- hexagonal Sc3In: r²SCAN crystallographic density Dx 4.48 g/cm3, energy relative to the most stable decomposition products -24 meV/atom, cohesive energy 4.00 eV/atom, D(EF) 0.77 per eV per atom; vs experimental value: density 4.38 g/cm³ (hexagonal)
- HfRh(1 1 0) [Pm-3m, cubic]: r²SCAN surface energy 1.56 J/m2